Calculated properties

hexagonal Ru (space group P63/mmc, no. 194), adsorbed B* on the (0001) facet, unreconstructed, with the A step (close-packed, with a square microfacet), on the vicinal (01-19) surface with terraces 10.5 Å wide on average, between A and B steps in turn, one B per 8.1 Å of step, with B at the step, in an hcp hollow, bonded to 1 Ru of the terrace and 2 Ru of the step's edge by PBEsol (remark: not checked against measurements; on a coarse k-mesh; may be a saddle) → relative energy ΔE with respect to the preferred site at the step 0.95 eV
cubic W (space group Im-3m, no. 229), adsorbed H* on the (110) facet, stepped (5 4 -1) surface without reconstruction, 11.6 Å terraces, step edges parallel to [1-11], H atoms 8.2 Å apart along the step, each bound at the step to 2 terrace and 1 step-bottom W atoms by PBEsol (remark: not checked against measurements; on a coarse k-mesh; may be a saddle) → relative energy ΔE with respect to the preferred site at the step 0.25 eV